First-principles data

When Ge substituting for N in Sn2CN2O in Pccn (1 in 16) is calculated with HSE06, the theoretical highest occupied to lowest unoccupied eigenvalue gap is 0.670 eV, the total magnetic moment per cell is 1 μB and the maximum spin magnetic moment on a single atom is 0.229 μB.

We ran r²SCAN on a (0 0 1) slab of Pt$_5$Ni$_7$ intermetallic in C2/m (film thickness 11.0 Å) (remark: doubtful) and found that its E$_{vac}$ − E$_F$ is 5.0 eV.

We ran PBEsol on LaCuIn$_3$ intermetallic in Fmm2 and found that its theoretical band-gap energy is 0.0 eV.

We ran BEEF-vdW on Ti$_4$GeC$_2$P in P$\bar{6}$m2 and found that its near-Fermi-level density of states (DOS, window half-width ≈ 0.4 eV) is 0.420 states/eV per atom.

We ran r²SCAN on TiV$_{13}$Co$_2$ intermetallic in Imma (intermediate defect pair) and found that its near-Fermi-level density of states (DOS, window half-width ≈ 0.4 eV) is 1.262 states/eV per atom.

We ran r²SCAN on a neutral Cu interstitial in TiCu3S4 in P-43m (32-atom cell) and found that its near-Fermi-level density of states (DOS, window half-width ≈ 0.4 eV) is 0.644 states/eV per atom.

We ran r²SCAN on Si substituting for P (site 2 of 6) in WMo3P6As2 in Cm (1 in 18) and found that its substitutional energy is 0.6 eV.

We ran LDA+U on a (11$\bar{2}$0) slab of rosiaite-type manganese(II) antimonate (film thickness 5.2 Å) (remark: doubtful: it includes the strain energy of another functional's geometry) and found that its surface energy γ is 1.8 J m⁻².